DFT results

| Formula | Symmetry | Method | Remark | Enthalpy of formation [eV atom⁻¹] |
|---|---|---|---|---|
| Li2GeSe3 | Imm2 | r2SCAN | - | -0.9 |
| Ca5CrNi2O8 | P4/mmm | HSE06 | doubtful: it includes the strain energy of another functional's geometry | -2.3 |